First-principles data

orthorhombic HfWO5 (Pmn2_1), under an applied pressure of 5 GPa; PET-MAD-S 1.6 (machine-learned potential); volume 13.8 Å³/atom